With RPBE//rev-vdW-DF2, we obtain for the reaction Rh(acac)(cod)(g) → Rh(s) + 29/4 C(s) + CO2(g) + 19/4 CH4(g) (acac: acetylacetonate, cod: 1,5-cyclooctadiene) (remark: this method missed its lab check, putting depositions too far uphill) a ZPE-uncorrected reaction energy (electronic energies only) of -4.36 eV, a thermodynamic driving force as ΔG of reaction at 200 °C, each gas at 1 bar of -7.81 eV, a thermodynamic driving force as ΔG of reaction at 300 °C, each gas at 1 bar of -8.45 eV and a thermodynamic driving force as ΔG of reaction at 400 °C, each gas at 1 bar of -9.07 eV.
With r2SCAN, we obtain for YPd2Ge (Pnma) (axes c < b < a) an a-axis length of 7.400 Å, a b-axis length of 7.065 Å and a c-axis length of 5.574 Å.
Calculations on interstitial oxygen diffusion in fcc copper (path: the lowest for long-range travel) with PBEsol yield a migration energy ΔEm of 0.59 eV.
With rev-vdW-DF2, we obtain for solid Mo(C6H6)(CO)3 (molecular crystal, space group P21/m, 2 formula units per primitive cell) a Mo-C bond length (avg.) of 2.250 Å, a closest intermolecular O···H contact of 2.48 Å, a closest intermolecular C···H contact of 2.76 Å, a closest intermolecular O···C contact of 3.10 Å and a closest intermolecular Mo···C contact of 4.39 Å.
With RPBE//rev-vdW-DF2, we obtain for the TaN(10-11) surface reaction CH2CCH2* → CH2CCH* + H* (ε phase, N-terminated slab) an energy barrier for the surface reaction from the adsorbed initial state of 0.46 eV and an apparent activation energy relative to the gas-phase reactant of -1.87 eV.
With PBEsol, we obtain for ScCuSi (Pnma, orthorhombic) (r2SCAN structure, axes b < a < c) a (ρ₀λ)_a, constant mean free path of 46.8 ×10⁻¹⁶ Ω m², a product of bulk resistivity and electron mean free path for current along b, with constant mean free path of 25.8 ×10⁻¹⁶ Ω m², a (ρ₀λ)_c, constant mean free path of 24.9 ×10⁻¹⁶ Ω m² and a resistivity scaling figure of merit ρλ (constant-λ approximation, from orientation-averaged σ) of 29.9 ×10⁻¹⁶ Ω m².
With B2GP-PLYP-D3(BJ)//ωB97X-D3(BJ), we obtain for the gas-phase ion-pair formation e⁻ + Ti(NEt2)2 → Ti(NEt2)⁻ + NEt2⁺ (rearranged) + e⁻ (remark: not checked against measurements) a thermodynamic energy threshold E_thr at 0 K of 8.05 eV.
With r2SCAN+rVV10, we obtain for an O atom (bonded to C and Si, and to Si of the surface) of intact adsorbed SiMe3(OMe) on bare NiSi(010), in the setting Pnma, whose b is the shortest axis (coverage 0.89 per nm²) (remark: the thin slab distorts; the surface is metastable, as it has a lower form) a d(O–C) of 1.46 Å, a d(O–Si) of 1.75 Å, an O–Si bond length to the surface of 1.89 Å and a height relative to the topmost heavy atom of the surface before adsorption of 1.9 Å.
With ωB97M-V/SMD//B3LYP-D4, we obtain for the aqueous cleavage of the Si-O bond of SiF3-OAs(OH)2 (a cluster model of arsenic-doped oxide) by water (3 further explicit waters, in pure water, associative path) (remark: this method missed its lab check) a G(reactant complex) − G(separated reactants) at 25 °C of 17.2 kJ/mol, a ΔG‡(TS1) vs. separated reactants (Si–O formation, 25 °C) of 26.0 kJ/mol, a G(first intermediate, adduct) − G(separated reactants) at 25 °C of 14.2 kJ/mol, a free energy of intermediate 2 (an adduct) with respect to the isolated reactants at 25 °C of 7.7 kJ/mol, a free energy of adduct intermediate IM3 with respect to the isolated reactants at 25 °C of 22.1 kJ/mol and a ΔG(TS4) vs. separated reactants (Si–O cleavage, 25 °C) of 24.8 kJ/mol.
Calculations on the etch step (*Si)2(*SiH)SiH + HCl(g) → (*Si)2SiHCl + *SiH2 (HCl breaking the Si-Si dimer bond) on Si(100)-(2×1), with one H on each dimer atom (1.18 nm² cell) with transition-state theory on ωB97M-V//r2SCAN+rVV10 with a CCSD(T) cluster correction (remark: r2SCAN+rVV10 missed its lab check on barriers) yield a log10 of the rate in s⁻¹ at which a free site reacts over the barrier with the gas at 1 Torr, 25 °C of -21.1, a log10 of the rate in s⁻¹ at which a free site reacts over the barrier with the gas at 1 Torr, 250 °C of -10.7, a log10 of the rate in s⁻¹ at which a free site reacts over the barrier with the gas at 1 Torr, 600 °C of -5.0 and a log10 of the surface reaction rate constant in s⁻¹ at 25 °C, from the adsorbed state of -15.0.
With HSE06 (relaxed in HSE06), we obtain for interstitial H in amorphous In-Ga-Zn oxide (In:Ga:Zn = 3:2:1) (mean over samples) (remark: a learned potential made the glass; not checked against measurements; the RPA puts such levels lower in energy; some of its traps are shallow in r2SCAN, and may ionise in a larger cell) a +1/-1 transition level depth below the conduction band edge, from the global-minimum site of each charge state of -0.56 eV.
Calculations on the antiphase boundary on (1 1 1) with displacement vector 1/2[1 -1 0] in L12 Al3Sc with r2SCAN yield a radius of the largest empty sphere, measured to the nearest nucleus of 2.07 Å.
With r2SCAN, we obtain for an O atom (bonded to 1 In and 2 Ga; 3.11 Å from the defect) at an O vacancy holding one H (charge -1; as H on metal; the missing O was bonded to 1 In and 2 Ga; nearest metals Ga at 1.6 Å, In at 2.3 Å, Ga at 2.6 Å, Zn at 3.5 Å and Ga at 3.5 Å) in InGaZnO4 in a low-density amorphous state at 5.53 g/cm³ (remark: such values missed their lab check; a learned potential made the glass; metals trap two of the electrons, and in HSE06 such forms are almost never as stable as charge +1; includes a lasting rearrangement of the glass) a ¹⁷O NMR quadrupolar coupling parameter C_Q of 3.18 MHz and a ηQ of 0.59.
With ωB97M-V/SMD//B3LYP-D4 with no outer waters, we obtain for [MoO2F(OH)3]3− in water (distorted octahedral, doublet) an energy of the highest occupied molecular orbital of -6.391 eV, an E_LUMO (possibly a diffuse state) of 1.084 eV, a continuum solvation energy of -1954.8 kJ/mol and a dipole moment about the center of mass of 4.40 D.
With RPBE//rev-vdW-DF2, we obtain for the surface reaction SiH4_ad → SiH3_ad + H_ad on Si-terminated MoSi2(112) (tetragonal phase) in the presence of 14.5 coadsorbed F per nm² (1.24 nm² cell) (remark: not checked against measurements; the surface itself rearranges; the layer rearranges into a higher form than its reference, and a lower one may exist; an adsorbed state may be short-lived; the layer has a lower arrangement that the search missed; may include a further rebuilding of the surface) a reaction energy with each species adsorbed separately of 0.57 eV.
With r2SCAN+rVV10//rev-vdW-DF2, we obtain for the (11-21) surface of VSi2 (P6222) (outer planes as cut: VSi2/Si/VSi/VSi2 at depths of 0.0/1.4/1.5/1.8 Å) (remark: not checked against measurements) a γ_surf of 2.9 J m-2.